Computed values

* BaPtPdAl₂(110) slab (Cmme, No. 67), 4.5 Å thin film: HISS (remark: doubtful: it includes the strain energy of another functional's geometry) E_surf 0.75 J m-2
* SrMg₂P₂(112̄0) slab (P3̄m1, No. 164), 6.4 Å thin film: PBEsol E_surf 0.99 J m-2